Calculated properties

## SrCaCu2Zn2 (space group P-3m1, no. 164)
r2SCAN results
formation energy from the elements: -0.2 eV atom⁻¹

## Ni7Rh3 (space group C2/m, no. 12)
r2SCAN results
minimum Ni–Ni interatomic distance: 2.50 Å
distance between the nearest nickel and rhodium atoms: 2.50 Å

## C24H18Cu2I2N4O3 (space group C2, no. 5)
r2SCAN+rVV10 results
hole DOS mass mdh: 4.1 mₑ
valence band effective density of states Nv at room temperature: 2.1e+20 per cm³
energy offset between the first and second valence bands: 0.18 eV

## Rb4YAc3O8 (space group R-3m)
r2SCAN shifted to the HSE06 gap results
ordinary index no at 589 nm (E ⊥ c): 1.90
index of refraction along c at a wavelength of 589 nm: 1.83

## La2GeSi (space group C2/m, no. 12)
r2SCAN results
electron occupation of the 5d subshell per lanthanum atom: 2.2
lanthanum 5d band centre (filled states only, Fermi level at zero): -1.93 eV
electron occupation of the 4f subshell per lanthanum atom: 0.1
lanthanum 4f band centre (filled states only, Fermi level at zero): -1.53 eV
electron occupation of the 4s subshell per germanium atom: 1.3
germanium 4s band centre (filled states only, Fermi level at zero): -8.36 eV

## Sr2Pt2In (space group C2/c, no. 15)
r2SCAN results
shear modulus: 29.4 GPa
E-modulus: 77.0 GPa
Poisson coefficient: 0.31
mass density: 8.97 g/cm^3
bulk modulus of elasticity: 66.9 GPa
universal elastic anisotropy index: 0.18

## YPd4Cu3 (space group P4/mmm, no. 123)
r2SCAN results
electric field gradient (EFG) Vzz at yttrium nuclei: -1.24 ×10²¹ V/m²
asymmetry parameter η of the Y EFG tensor: 0.00
electric field gradient (EFG) Vzz at palladium nuclei: 6.27 ×10²¹ V/m²
asymmetry parameter η of the Pd EFG tensor: 0.88
unsigned quadrupole coupling constant (QCC) of Pd: 100 MHz
highest zero-field quadrupole resonance frequency of the Pd nuclei: 27.0 MHz

## CsRbPdI4 (space group Pmmm, no. 47)
r2SCAN+rVV10 results
cell volume per atom: 47 Å³/atom

## Cu(C2SO4F3)2·4H2O (space group P-1, no. 2)
r2SCAN+U+rVV10 results
unsigned quadrupole coupling constant (QCC) of S: 18.6 MHz
highest zero-field quadrupole resonance frequency of the S nuclei: 9.30 MHz

## NaCr3S5 (space group C2/m, no. 12)
r2SCAN results
net magnetic moment μ: 0.0 μB per atom

## SrAg6Au6 (space group Immm)
r2SCAN results
ε2^inter(0.5 eV): 100
ε2^inter(0.75 eV): 44
ε2^inter(1 eV): 35
ε2^inter(1.25 eV): 21
ε2^inter(1.5 eV): 14
ε2^inter(2 eV): 7.0

## LiRhSn4 (space group I4/mcm, no. 140)
r2SCAN results
ε2^inter(3 eV): 21
ε2^inter(5 eV): 8.0